Computed values

## gas-phase reaction HfCpCl3 + SiF(OH)(OSiH3)2 → Hf(OSiF(OSiH3)2)CpCl2 + HCl, second reactant: a molecular model of a silanol beside a fluoride; surface modeled: silica
r2SCAN-D4//ωB97X-D3(BJ) results
remark: not checked against measurements; the saddle lies below the separated products
ΔH‡ (298 K, singlet path, vs. separated reactants): -10.2 kJ/mol

## Ge(100) (2×1) dimer surface, one SH and one H per dimer, SH on the same-side atom of successive dimers, reaction S-H* + MoO2Cl2 → S-MoO2Cl* + HCl (first ligand exchange), periodic surface cell, 1.28 nm²
transition-state theory on r2SCAN+rVV10 results
remark: this method missed its lab check on barriers
lg(r/s⁻¹) per free surface site, gas → TS, 1 Torr, 100 °C: -0.5
lg(r/s⁻¹) per free surface site, gas → TS, 1 Torr, 200 °C: -0.5
lg(r/s⁻¹) per free surface site, gas → TS, 1 Torr, 300 °C: -0.5
lg(r/s⁻¹) per free surface site, gas → TS, 1 Torr, 400 °C: -0.4
log10(k/s⁻¹) from the adsorbed state at 100 °C: 4.4
log10(k/s⁻¹) from the adsorbed state at 200 °C: 6.1